Computed values

Q: What does PBEsol give for the (112̄0) facet of rhombohedral La₂PtAl (space group No. 160) (13.6 Å thick layer)?
A: The DOS near EF (about ±0.2 eV) is 0.900 states/eV per atom.

Q: What does r2SCAN+rVV10 give for rhombohedral Ga₂NAs (space group No. 160)?
A: The DOS near EF (about ±0.2 eV) is 0.109 states/eV per atom.